DFT results

Calculations on the (001) surface of RhIn4 (space group P4/mmm) (6.0 Å film) with r²SCAN+rVV10 yield a density of states N(E) averaged over approximately EF ± 0.2 eV of 0.881 states/eV per atom.

Calculations on AuNiSb (space group F-43m) with r2SCAN meta-GGA yield a density of states N(E) averaged over approximately EF ± 0.2 eV of 0.514 states/eV per atom and a mean carrier speed at the Fermi energy of 7.862 10⁵ m/s.

With HISS, we obtain for a (110) film of Ag3CuAl2 (about 9 Å thick (on the ordered crystal's own axes), with Pt for the outermost Ag) (remark: doubtful) a density of states N(E) averaged over approximately EF ± 0.2 eV of 0.212 states/eV per atom.

With HISS, we obtain for tetragonal Ni4Cu3Zn(1 0 0) surface (space group I4/mmm) (5.9 Å film) (remark: doubtful) a density of states N(E) averaged over approximately EF ± 0.2 eV of 0.245 states/eV per atom.

With SCAN+rVV10, we obtain for a (100) film of YbAu2Si2 (about 11 Å thick) a density of states N(E) averaged over approximately EF ± 0.2 eV of 0.399 states/eV per atom.

With vdW-DF-cx, we obtain for a (110) film of LaCu2 (about 13 Å thick, with Ag for the outermost Cu) a density of states N(E) averaged over approximately EF ± 0.2 eV of 0.680 states/eV per atom.

Calculations on a (110) film of AuAg6Zn2 (about 11 Å thick (on the ordered crystal's own axes), with Pd for the outermost Ag) with DFT-LDA yield a density of states N(E) averaged over approximately EF ± 0.2 eV of 0.279 states/eV per atom.

Calculations on a thin film exposing the (100) face of Pt4In (about 9 Å thick ({310} on the underlying cubic axes), with Pd for the outermost Pt) with DFT (PBEsol) yield a density of states N(E) averaged over approximately EF ± 0.2 eV of 0.854 states/eV per atom.

Calculations on tetragonal BaPdP(1 0 0) surface (space group I4_1md) (6.6 Å film) with TM yield a density of states N(E) averaged over approximately EF ± 0.2 eV of 0.877 states/eV per atom.

With WC, we obtain for tetragonal Sc5Ru4Au (space group P4/mmm) a density of states N(E) averaged over approximately EF ± 0.2 eV of 0.593 states/eV per atom.

With HSE06 hybrid DFT, we obtain for a thin film exposing the (001) face of Fe2Pd6Ag (about 8 Å thick (on the ordered crystal's own axes), with Ni for the outermost Fe) a density of states N(E) averaged over approximately EF ± 0.2 eV of 0.312 states/eV per atom, a spin polarization near the Fermi level of -24.60 % and a largest local magnetic moment (spin contribution) of 1.574 Bohr magnetons.

Calculations on the (10-10) surface of Ti6PtTe2 (space group P-62m) (12.5 Å film) with HISS yield a density of states N(E) averaged over approximately EF ± 0.2 eV of 0.562 states/eV per atom.

Calculations on tetragonal Si4C (space group I4_1/amd) with DFT-LDA yield a density of states N(E) averaged over approximately EF ± 0.2 eV of 0.098 states/eV per atom.

Calculations on a thin film exposing the (010) face of Co5Pt6Cu (about 11 Å thick ({110} on the underlying tetragonal axes), with Ni for the outermost Co) with r2SCAN meta-GGA (remark: doubtful: the cell isn't fully relaxed) yield a density of states N(E) averaged over approximately EF ± 0.2 eV of 0.910 states/eV per atom, a spin polarization near the Fermi level of -61.70 % and a largest local magnetic moment (spin contribution) of 2.242 Bohr magnetons.

With DFT (PBEsol), we obtain for tetragonal ScHfIr2(1 1 0) surface (space group P4/mmm) (6.6 Å film) a density of states N(E) averaged over approximately EF ± 0.2 eV of 0.617 states/eV per atom.

With HSE06 hybrid DFT, we obtain for orthorhombic V3Mo2Ru(0 1 0) surface (space group Cmmm) (6.4 Å film) a density of states N(E) averaged over approximately EF ± 0.2 eV of 0.655 states/eV per atom.